formula  space group  case  method  remark  result
GaSrSiH  P3m1  +2.4% biaxial (101̄0) strain at constant perpendicular cell length  MS2  doubtful  harmonic average of the effective mass of holes over crystal directions 0.211 m_0
Al₉NiRu₂Ta₄  P4mm  -  PBEsol  -  volume per atom 15.0 A^3/atom
Al5P2AsSb2  Imm2  at 1.5 GPa  TASK  -  calculated bandgap energy 1.69 eV
MnCo₂La₆  P3̄1m  -  HSE06  -  formation energy per atom 0.47 eV per atom
C18H10Cl2O2S2  P-1  -1.2% uniaxial strain along [100]  HSE06+D3(BJ)  doubtful  average electron effective mass 5.59 m_0
GaRuU  P6̄2m  -  AM05  -  net magnetic moment μ 0.44 μB/atom
MoVW₂S₈  Imm2  -  r2SCAN  doubtful: it includes the strain energy of another functional's geometry  formation energy per atom -0.93 eV per atom
C₆H₆INO  P2₁  -  rVV10  -  calculated bandgap energy 3.08 eV
CuNa₄Br₅  R3m  -  r2SCAN  -  formation energy per atom -1.50 eV per atom
CsCd4Bi3  P4/mmm  -  r2SCAN+D4  -  calculated bandgap energy 0.00 eV
Ga₄NP₃  P3m1  -  r2SCAN  -  lattice parameter a 3.697 angstrom; unit-cell parameter c 12.15 angstrom; mass density 4.457 g/cm^3; mean NN distance 2.204 angstrom
AuNiPd2  P3m1  -  PET-OMat-S (machine-learned potential)  -  lowest q = 0 optical phonon frequency ν_opt (minus sign if imaginary) 50.25 cm⁻¹